Zr on Y's site in BaY2Te4 [Pnma] (site 4c at 0.08 0.25 0.9) was studied in r²SCAN+rVV10 with HSE06 band edges (remark: further charges may be stable), where its (0/1+) CTL above the VBM equals 1.10 eV and its (0/1+) CTL below the CBM equals 0.31 eV.